Calculated properties

When orthorhombic Zr3AuN (Cmcm, no. 63) is calculated with r2SCAN, the net spin moment is 0.00 Bohr magnetons per atom.
We ran PBEsol on monoclinic Bi3Se2S2 (C2/m, no. 12) and found that its net spin moment is 0.00 Bohr magnetons per atom.
We ran vdW-DF-cx on rhombohedral manganese bismuth telluride (R-3m, no. 166) and found that its net spin moment is 0.00 Bohr magnetons per atom.
When triclinic Na3Mg4InSi8O22F2 (P1, no. 1) is calculated with r2SCAN, the net spin moment is 0.00 Bohr magnetons per atom.
We ran r2SCAN on tetragonal ZrTaAs (I4/mmm, no. 139) and found that its net spin moment is 0.00 Bohr magnetons per atom.
When Cr2AlC MAX phase (P63/mmc) is calculated with PBEsol, the net spin moment is 0.00 Bohr magnetons per atom.
We ran HSE06 on Ga2SbP (I-42d) and found that its net spin moment is 0.00 Bohr magnetons per atom.
When rhombohedral PtSi64 (R-3m, no. 166) is calculated with r2SCAN, the net spin moment is 0.00 Bohr magnetons per atom.